Simulation summary

When epsilon-TiO (+0.75% equibiaxial strain in (0001)) is calculated with r2SCAN+rVV10, the density of states within about 0.2 eV of the Fermi level is 0.114 states/eV per atom. When Sc<sub>4</sub>ZrFe<sub>5</sub> (P4/mmm) (at 4 gigapascals) is calculated with HSEsol (remark: doubtful), the density of states within about 0.2 eV of the Fermi level is 0.635 states/eV per atom, the spin polarisation near the Fermi level is -28.42 % and the largest spin moment on one atom is 2.912 μB. We ran HSE06 on Ba<sub>2</sub>Pt<sub>2</sub>Pd<sub>2</sub>Sb<sub>3</sub> (I-4m2) and found that its density of states within about 0.2 eV of the Fermi level is 0.342 states/eV per atom. We ran rev-vdW-DF2 on PtAs<sub>2</sub>O<sub>2</sub> (R-3m) (remark: doubtful) and found that its density of states within about 0.2 eV of the Fermi level is 0.364 states/eV per atom.